Simulation summary

Crystal	Space group	Method	Voigt–Reuss–Hill shear modulus [GPa]	Young's modulus E in the Hill approximation [GPa]	Elastic constant C$_{11}$ [GPa]	Elastic constant C$_{12}$ [GPa]	Elastic constant C$_{13}$ [GPa]	Elastic constant C$_{33}$ [GPa]
Mg$_3$WAu$_{12}$	P4/mmm, tetragonal	EAM (force field)	26.05	73.16	145.0	117.2	118.6	142.6